Computed values

monoclinic ZrO2 (space group P21/c), Al on Zr's site next to interstitial H, charge -1, spin 1/2, about C1 symmetry, nucleus: Zr with 7 O at 2.05 to 2.30 Å, 5.79 Å from the atom with the most spin by DD-PBE0 on HSE06 geometries (remark: this charge is never the stable one) => ∫(ρ↑ − ρ↓) dV over the atom's Voronoi cell 0.008 electrons
Ni(CH2CHCH2)(CH2CHCH) adsorbed on the Al-terminated NiAl(100) surface by optB88-vdW//rev-vdW-DF2 (remark: the same calculation in rev-vdW-DF2 missed its lab check) => formation energy referenced to solid Ni and gas-phase CH4 and H2 3.27 eV
initially bare Ru(0001), after adsorbing 11.9 I per nm², reaction 1/2 I2(g) → I(surface), 0.76 nm² cell by rev-vdW-DF2//r2SCAN+rVV10 (remark: r2SCAN+rVV10 missed its lab check; a rebuilt layer, which a real surface needn't reach) => integral reaction energy at this coverage, averaged from zero coverage -1.11 eV, average ΔE of reaction over the coverage range from 7.9 per nm² to the present coverage 0.01 eV
alpha-Al2O3, C-H pair (C_Al–H_i), most favourable atomic arrangement for each defect charge by HSE (remark: depends on the cell's size; not checked against measurements) => (2+/0) level relative to the valence band maximum 3.42 eV, ∂(ε(+2/0) − E_VBM)/∂P -17 meV/GPa, pressure derivative of the (+2/0) level depth below the conduction-band minimum 69 meV/GPa
gas-phase dissociative ionization e⁻ + PtMe3(NH2) → PtMe2(NH2) + CH3⁺ + 2 e⁻ by B2GP-PLYP-D3(BJ)//ωB97X-D3(BJ) (remark: not checked against measurements) => thermodynamic threshold energy at 0 K 11.82 eV
bilayer CaCl2 of CdI2 type with parallel layers in AbC/AbC stacking, bottom-up stacking notation, uppercase anions by rev-vdW-DF2 (remark: not checked against measurements) => interlayer distance between facing atomic planes 2.973 Å, in-plane rigid-layer mode frequency 19.3 1/cm, out-of-plane rigid-layer mode frequency 37.5 1/cm
aminated monoclinic HfO2(001), with 3.8 bridging NH2 and 3.8 bridging OH per nm², band of the symmetric N-H stretch of NH2 bonded to two Hf (one mode per cell) at the reacting site before the step N-H* + SiMe3(NMe2) → N-SiMe3* + HNMe2, 1.1 nm² cell by r2SCAN+rVV10 => mean internuclear distance r of the bonds taking part in the stretch 1.014 Å, Cartesian IFC between the bonded atoms in the bond direction 40.9 eV/Å²
Si vacancy near the SiO2 interface with fully relaxed (001)-oriented Si0.25Ge0.75, in the Si0.25Ge0.75, 8.0 Å away from interface 1, site bonded to 3 germanium and 1 silicon atoms by r²SCAN (remark: one site in one model; one charge is only metastable; includes a wider rearrangement of the stack; the carrier is trapped on other atoms nearby; not converged with the cell's size; the same calculation in HSE06 missed its lab check) => (+1/0) charge transition level above the VBM of Si0.25Ge0.75 -0.28 eV
the reaction CHC(O)CCHO* → CC(O)CCHO* + H* on Ir(100) by harmonic transition-state theory on rev-vdW-DF2 (remark: this method missed its lab check on barriers) => decadic logarithm of the forward rate coefficient in s⁻¹ at 200 °C 3.5, decadic logarithm of the forward rate coefficient in s⁻¹ at 300 °C 5.2, decadic logarithm of the forward rate coefficient in s⁻¹ at 400 °C 6.5, log10 of the reverse rate constant in s⁻¹ at 300 °C, per site at unit coverages 6.6
zinc blende BN, Fe atom occupying a B lattice site (Fe_B), charge -1, spin 2, about D2d symmetry, nucleus: B with 4 N at 1.56 to 1.57 Å, 3.61 Å from the atom with the most spin, mean of 6 alike by r2SCAN on HSE06 geometries (remark: in a test radical the isotropic part was over 25% off the all-electron value) => isotropic hyperfine parameter a for ¹¹B -0.09 MHz, axial part b of the boron-11 hyperfine tensor (where A∥ = a + 2b) 0.52 MHz
a-InZnO (In:Zn = 5:1), O atom (bonded to 4 In and 1 Zn; 3.34 Å from the defect) at an O vacancy holding two H (charge +2; as one H on metal and a hydroxyl; the missing O was bonded to 2 In and 1 Zn; nearest metals Zn at 1.8 Å, In at 2.2 Å, In at 2.5 Å, In at 3.4 Å and In at 3.4 Å) by HSE06 on r2SCAN geometries (remark: such values missed their lab check; a learned potential made the glass) => NQCC C_Q for ¹⁷O -1.75 MHz
Ta on the Sc sublattice at the Σ5 (310)[001] symmetric tilt GB of Cu3Au-type Al3Sc, one solute per 1.06 nm² of boundary area by GGA-PBEsol (remark: not checked against measurements) => effect of solute on work of separation, per solute atom, Rice-Wang (positive = cohesion-enhancing, negative = embrittling), ground-state solute site on either fracture surface 0.15 eV
cubic Rh (space group Fm-3m, cubic), free-standing 1.21 nm thick (110) film, slab of 9 atomic layers, ordered H adlayer (9.8 atoms/nm²) on the top surface, 300 K, transport along [1-10] by PBEsol on rescaled r2SCAN geometries (remark: not checked against measurements; functionals differ widely on its moments) => G_ball/W 24.5 G₀/nm, area-specific ballistic conductance G_bal/A 1.58 ×10¹⁵ S/m², per-area ballistic conductance ratio (G/A)/(G/A)_bulk 0.678, σ/σ_bulk (same constant τ) 0.512, fraction of the adsorbate-free film's ballistic conductance along the same lattice direction 0.898
ZrHfO4 (space group Pc, monoclinic), N-Sc pair (N_O–Sc_Hf), polar orthorhombic phase, Hf and Zr in alternate (001) planes, charge +3, spin 1/2, on the O site with 2 Hf and 1 Zr at a mean 2.11 Å, about C1 symmetry, nucleus: Zr with 7 O at 2.09 to 2.31 Å, 3.06 Å from the atom with the most spin by HSE => C_Q(⁹¹Zr) -43.0 MHz, asymmetry parameter η 0.50, ∫(ρ↑ − ρ↓) dV over the atom's Voronoi cell 0.010 electrons, s contribution to the site's PAW-sphere spin magnetisation 0.003 electrons, N_p↑ − N_p↓ in the atom's PAW sphere 0.002 electrons, d-orbital spin population in the atom's PAW sphere 0.004 electrons
attack of aqueous F⁻, accompanied by NH4⁺, on SiGe (modeled by the Si(GeH3)2(OH)-GeH3 cluster) with rupture of the Si–Ge bond, 3 extra explicit H2O, [preassociated etchant] = 1 M, associative mechanism by LC-ωPBE-D3(BJ)/SMD//B3LYP-D4 (remark: this method missed its lab check; ωB97M-V's barriers for Ge and SiGe are far above those from measured etch rates) => Δ‡G at 25 °C (greatest increase from the reactants or any preceding local minimum) 67.2 kJ mol⁻¹, decadic logarithm of the Eyring–Polanyi rate per bond in s⁻¹ at 25 °C with the pre-formed etchant complex at 1 mol dm⁻³ 1.0
HI adsorbed on Si-terminated NbSi2(10-12) precovered with 9.8 Si per nm², 1.53 nm² cell by rev-vdW-DF2 (remark: an adsorbed state may be short-lived) => net QTAIM charge on the adsorbate -0.02 e, adsorption-induced work function shift Δφ -0.04 eV, highest harmonic vibrational frequency of the adsorbate 2090 1/cm
transformation of Si(OH)3(OSi(OSiH3)3) into Si(OH)3(OP(O)(OH)2) by aqueous H3PO4 with release of Si(OH)(OSiH3)3, un-ionized molecules at 1 M in pure water, without explicit solvation by ωB97M-V/SMD//B3LYP-D4 (remark: checked against only a few measurements) => free energy of reaction ΔG_r (T = 25 °C) 12.0 kJ mol⁻¹, electronic reaction energy 18.5 kJ mol⁻¹
alpha-CaF2, interstitial Au (Au_i) by HSE (remark: a lower state may be missing; the guest may have taken a host atom's site; spin-orbit coupling matters here, and is left out; less sure for a partly filled d or f shell; the carriers may be the host's own; a charge may not be stable; the host's gap may be too narrow; this method missed its lab check) => (3+/2+) level relative to the valence band maximum 1.89 eV, (3+/2+) level's depth below the conduction band minimum 7.56 eV
substrate-free HfO2 film 6 cation layers thick, cut parallel to the (-111) plane of the monoclinic P21/c crystal, with 2 H2O taken up on each face, doped with 1 Si for Hf per 44 Å² cell, dopants in the outermost cation layer by LDA on r2SCAN+rVV10 geometries (remark: not checked against measurements; includes a lasting rearrangement of the host) => energy to dissolve Si, consuming low cristobalite and producing monoclinic HfO2 0.409 eV per Si
Zr(C2H4)Cl3(ads) → ZrCl3(ads) + C2H4(ads) on Al-terminated ZrAl3-type ZrAl3(110) by optB88-vdW//rev-vdW-DF2 (remark: the same calculation in rev-vdW-DF2 missed its lab check) => barrier height from the adsorbed reactant to the transition state 1.12 eV
GeO2-on-germanium system with (001) substrate orientation, O atom (bonded to 2 Ge at 1.74 to 1.78 Å with an angle of 140°; 3.7 Å from the defect's centre; 1.8 Å into the amorphous GeO2 from the interface) at a Ge dangling bond (backed by three Ge) (charge 0; spin moment 1 μB; 0.8 Å into the Ge from the interface) in a stack by r2SCAN ΔSCF on HSE06 geometries (remark: atoms' shifts narrowly missed their lab check; one small model of the interface; the mean of any spin-split line) => O 1s binding energy shift with respect to the same atom without the defect -0.03 eV
a-GaZnO (Ga:Zn = 1:5), Zn atom (bonded to 4 O; 3.84 Å from the defect) at interstitial H (charge -1; as a hydroxyl; nearest metals Zn at 2.4 Å, Zn at 2.5 Å, Zn at 2.5 Å, Zn at 2.8 Å and Zn at 3.1 Å) by r²SCAN (remark: such values missed their lab check; a learned potential made the glass; it may ionize in a larger cell; metals trap two of the electrons, and in HSE06 such forms are almost never as stable as charge +1) => ⁶⁷Zn C_Q 31.3 MHz, electric field gradient asymmetry parameter 0.20
orthorhombic TiSi (space group Pnma, orthorhombic), randomly placed Si vacancies, 6% of Si sites or 3.1 defects per 100 total sites, initial magnetic moments parallel by LDA on PBEsol geometries (remark: relaxed without spin) => DOS at E_F 0.56 states/(eV atom)
hexagonal ZnO (space group P6_3mc, hexagonal), wurtzite phase, sheared on the (0001) plane in the [1-100] direction under 8 GPa constant confining pressure, remaining stresses relaxed, stress and strain measured from the hydrostatically compressed state by r²SCAN => strain enthalpy at 1.4% shear strain 0.2 meV per atom, strain enthalpy at 3.5% shear strain 1.4 meV per atom, strain enthalpy at 7% shear strain 5.5 meV per atom, strain enthalpy at 10.5% shear strain 12.1 meV per atom, strain enthalpy at 14% shear strain 21.1 meV per atom, strain enthalpy at 17.5% shear strain 32.3 meV per atom